Calculated properties

Al2Cu3Ta (P4/mmm); DFT-r2SCAN; ρ_calc 8.770 g/cm^3; mean nearest-neighbour (NN) spacing 2.548 Å; unit cell dimension a 2.901 Å; c 9.576 Å; average distance from the Cu site to its first coordination shell 2.728 Å
SnGe8Pb3 (Pmm2); DFT-r2SCAN; ρ_calc 6.480 g/cm^3; mean nearest-neighbour (NN) spacing 2.585 Å; unit cell dimension a 4.214 Å; unit-cell parameter b 4.305 Å; c 18.66 Å; avg. NN distance at the Pb site (4 neighbors) 2.796 Å